DFT results

Within DFT (r2SCAN), Mg on Hf's site in monoclinic HfO2 [P21/c] (net spin 1 μB at charge -1 and 0 μB at charge -2) (remark: one charge is never the lowest (negative U); such values missed their lab check) is found to have an effective phonon frequency ħΩ for charge state -1 in the -1/-2 configuration coordinate diagram of 21 meV, an E_rel (q = -2, from the q = -1 geometry) of 0.98 eV, a Huang–Rhys factor S for relaxation in charge state -2 from the geometry of charge state -1 of 25, an effective phonon frequency ħΩ for charge state -2 in the -1/-2 configuration coordinate diagram of 33 meV and a PL FWHM (0 K, electron capture, initial charge -1) of 0.55 eV.

A N_i center in beta-trisilicon tetranitride (net spin 1 μB at charge +2 and 0 μB at charge +1) was studied in hybrid DFT (HSE06) (remark: such values missed their lab check), where its effective phonon frequency ħΩ for charge state +2 in the +2/+1 configuration coordinate diagram equals 39 meV, its E_rel (q = +1, from the q = +2 geometry) equals 1.23 eV, its Huang–Rhys factor S for relaxation in charge state +1 from the geometry of charge state +2 equals 21, its effective phonon frequency ħΩ for charge state +1 in the +2/+1 configuration coordinate diagram equals 54 meV and its PL FWHM (0 K, electron capture, initial charge +2) equals 0.46 eV.